First-principles data

Within transition-state theory on RPBE with r²SCAN+rVV10's prefactor, Cl_1 on W(100) (remark: the same calculation in r2SCAN+rVV10 missed its lab check on barriers; the search for paths was incomplete) is found to have a rate constant k_hop(25 °C) per path, easiest direction of 1.8e+08 s⁻¹, a rate constant k_hop(100 °C) per path, easiest direction of 1.4e+09 s⁻¹, a rate constant k_hop(250 °C) per path, easiest direction of 1.5e+10 s⁻¹ and a rate constant k_hop(400 °C) per path, easiest direction of 5.7e+10 s⁻¹. Within transition-state theory on HSE06//r²SCAN+rVV10 with r²SCAN+rVV10's prefactor, a single H atom adsorbed on monolayer 1T-HfSe2 (remark: the same calculation in r2SCAN+rVV10 missed its lab check on barriers; the program warned about an electronic state; may depend on the cell and k-mesh) is found to have a rate constant k_hop(25 °C) per path, easiest direction of 2.5e+09 s⁻¹, a rate constant k_hop(100 °C) per path, easiest direction of 1.3e+10 s⁻¹, a rate constant k_hop(250 °C) per path, easiest direction of 8.6e+10 s⁻¹ and a rate constant k_hop(400 °C) per path, easiest direction of 2.5e+11 s⁻¹. Ta_1 on Zr(0001) was studied in transition-state theory on r²SCAN+rVV10 with PBEsol's prefactor (remark: this method missed its lab check on barriers; the slab's magnetism may be an artefact), where its rate constant k_hop(25 °C) per path, easiest direction equals 1.2e+10 s⁻¹ and its rate constant k_hop(100 °C) per path, easiest direction equals 3.1e+10 s⁻¹. a single W adatom on Mo(110) with Ti in a quarter of its top layer was studied in transition-state theory on r²SCAN+rVV10 (remark: not checked against measurements; the added element's arrangement is assumed), where its rate constant k_hop(25 °C) per path, easiest direction equals 3.2e-11 s⁻¹, its rate constant k_hop(100 °C) per path, easiest direction equals 1.2e-06 s⁻¹, its rate constant k_hop(250 °C) per path, easiest direction equals 0.20 s⁻¹ and its rate constant k_hop(400 °C) per path, easiest direction equals 160 s⁻¹. a single Zr adatom on bare θ-TaN(0001), ending in Ta was studied in transition-state theory on rev-vdW-DF2 (remark: the same calculation in r2SCAN+rVV10 missed its lab check on barriers), where its rate constant k_hop(25 °C) per path, easiest direction equals 9.7e+08 s⁻¹, its rate constant k_hop(100 °C) per path, easiest direction equals 4.5e+09 s⁻¹, its rate constant k_hop(250 °C) per path, easiest direction equals 2.6e+10 s⁻¹ and its rate constant k_hop(400 °C) per path, easiest direction equals 6.9e+10 s⁻¹. Within transition-state theory on RPBE with r²SCAN+rVV10's prefactor, F_1 on Mg(0001) (remark: the same calculation in r2SCAN+rVV10 missed its lab check on barriers; only a scale, as the barrier is under 3 kT) is found to have a rate constant k_hop(400 °C) per path, easiest direction of 2e+11 s⁻¹. an isolated Ga atom on pristine W2N(001) (tetragonal, prototype β-Mo2N) was studied in transition-state theory on RPBE with rev-vdW-DF2's prefactor (remark: the same calculation in r2SCAN+rVV10 missed its lab check on barriers; the surface is metastable, as it has a lower form), where its rate constant k_hop(25 °C) per path, easiest direction equals 0.038 s⁻¹, its rate constant k_hop(100 °C) per path, easiest direction equals 27 s⁻¹, its rate constant k_hop(250 °C) per path, easiest direction equals 48000 s⁻¹ and its rate constant k_hop(400 °C) per path, easiest direction equals 3e+06 s⁻¹. Within transition-state theory on r²SCAN+rVV10, Zr_1 on Ru(0001) (remark: this method missed its lab check on barriers; the program warned about an electronic state) is found to have a rate constant k_hop(25 °C) per path, easiest direction of 460000 s⁻¹, a rate constant k_hop(100 °C) per path, easiest direction of 1e+07 s⁻¹, a rate constant k_hop(250 °C) per path, easiest direction of 3.6e+08 s⁻¹ and a rate constant k_hop(400 °C) per path, easiest direction of 2.6e+09 s⁻¹.